Computed values

1. BiRu2Ba3O9 (space group P-3m1, trigonal), neutral v_{O} (next to 2 Ru), 30-atom host supercell, chemical potentials taken from the elemental phases: MACE-MPA-0 (machine-learned potential) defect formation energy 3.3 eV
2. Cd3Pb4S5Te2 (space group P1, triclinic), neutral Te_{Pb} (site 2 of 4), 28-atom host supercell, chemical potentials taken from the elemental phases: HSE06 hybrid DFT (remark: doubtful: it includes the strain energy of another functional's geometry) defect formation energy 1.6 eV
3. RhNaSe2 (space group R-3m, rhombohedral), neutral Rh_{Se}, 28-atom host supercell, chemical potentials taken from the elemental phases: r2SCAN+rVV10 (remark: doubtful: it includes the strain energy of another functional's geometry) defect formation energy 3.5 eV
4. BaBi4O6Cl2 (space group I4/mmm), neutral O vacancy (next to 4 Bi), 26-atom cell, from the pure elements: r2SCAN meta-GGA (remark: doubtful: it includes the strain energy of another functional's geometry) defect formation energy 4.0 eV
5. GeBiSbTe4 (space group P2, monoclinic), neutral Sb_{Bi} (site 1 of 2), 28-atom host supercell, chemical potentials taken from the elemental phases: DFT (PBEsol) defect formation energy 0.2 eV
6. Bi2RuLiO6 (space group P2_1/c, monoclinic), neutral v_{O} (4-fold site), 40-atom host supercell, chemical potentials taken from the elemental phases: vdW-DF2 (remark: not the ground state; doubtful: it includes the strain energy of another functional's geometry) defect formation energy 3.3 eV
7. AlIn7As8 (space group I-4m2, tetragonal), neutral v_{In} (site 1 of 3), 32-atom host supercell, chemical potentials taken from the elemental phases: PBEsol+D3 (remark: doubtful: it includes the strain energy of another functional's geometry) defect formation energy 3.4 eV
8. PdRh2 (space group P-3m1, trigonal), neutral B_{i}, in the palladium-rich limit, using a cell of 27 atoms: MACE-MPA-0 (machine-learned potential) defect formation energy -0.5 eV